When MgCd2ZnTe4 in I-4 is calculated with r²SCAN, the average volume per atom is 33.1 Å³ per atom.

We ran HSE on Mn2TiO5 in Cmc21 and found that its average volume per atom is 11.3 Å³ per atom.

We ran r²SCAN on In2WO6 in P212121 and found that its average volume per atom is 12.3 Å³ per atom.

We ran r²SCAN on ZnAl2P2S in Pmn21 and found that its average volume per atom is 20.2 Å³ per atom.

When ordered Ge0.5Si2.5N4 in Cc is calculated with r²SCAN, the average volume per atom is 10.7 Å³ per atom.

We ran r²SCAN on La3BC2O in Cmcm and found that its average volume per atom is 17.3 Å³ per atom.

When Zn4Fe2O7 in P2/m is calculated with r2SCAN+U, the average volume per atom is 17.5 Å³ per atom.

We ran HSE on Sr7PbO8 in Fm-3m and found that its average volume per atom is 17.2 Å³ per atom.

We ran HSE on Zn2SnS4 in I-4 and found that its average volume per atom is 22.7 Å³ per atom.

We ran r2SCAN+rVV10 on MgSnBi2 in I-42d and found that its average volume per atom is 37.1 Å³ per atom.

When CsSc3O5 in Amm2 is calculated with r²SCAN, the average volume per atom is 15.5 Å³ per atom.

When KTi7C26S14 in P3 is calculated with r2SCAN+rVV10, the average volume per atom is 16.0 Å³ per atom.

When Cs3BiO in Cm is calculated with r2SCAN+rVV10, the average volume per atom is 39.9 Å³ per atom.

We ran r²SCAN on Ni2CuP2 in Cmcm and found that its average volume per atom is 13.0 Å³ per atom.

We ran HSE on Cu2HgGeSe3S in Cm and found that its average volume per atom is 22.6 Å³ per atom.

When Sc3Ti13C8 in R-3m is calculated with r²SCAN, the average volume per atom is 14.1 Å³ per atom.

We ran r²SCAN on Pd3Zn10 in I-42m and found that its average volume per atom is 14.2 Å³ per atom.

We ran r²SCAN on PaAuIn in F-43m and found that its average volume per atom is 26.2 Å³ per atom.

When beta-FeMoO4 in C2/m is calculated with r2SCAN+U+rVV10, the average volume per atom is 13.6 Å³ per atom.

We ran r²SCAN on PaV2Si2C in P4/mmm and found that its average volume per atom is 14.3 Å³ per atom.

When Sr3Zn2Ga2As2O5 in I4/mmm is calculated with r²SCAN, the average volume per atom is 15.4 Å³ per atom.

When NiCuAl2 in Fm-3m is calculated with r²SCAN, the average volume per atom is 12.2 Å³ per atom.

When AlHfF7 in P21/c is calculated with r²SCAN, the average volume per atom is 11.5 Å³ per atom.

When HgSe6S2 in C2 is calculated with r2SCAN+rVV10, the average volume per atom is 25.3 Å³ per atom.

We ran r²SCAN on Pb3TiO5 in Pmc21 and found that its average volume per atom is 16.8 Å³ per atom.

When MnFe3Ge4 in R3 is calculated with r²SCAN, the average volume per atom is 13.4 Å³ per atom.

We ran r²SCAN on La2HfN3 in P-3m1 and found that its average volume per atom is 15.6 Å³ per atom.

When NiPd15BeBi7 in P1 is calculated with r²SCAN, the average volume per atom is 17.8 Å³ per atom.

When Cs2Cu3GaS4 in Ibam is calculated with r²SCAN, the average volume per atom is 22.3 Å³ per atom.

We ran r²SCAN on BaCa3Mg8N8 in C2/m and found that its average volume per atom is 13.8 Å³ per atom.

When MgNbOsIr in F-43m is calculated with r²SCAN, the average volume per atom is 15.3 Å³ per atom.

When orthorhombic TmAlO3 is calculated with r²SCAN, the average volume per atom is 9.9 Å³ per atom.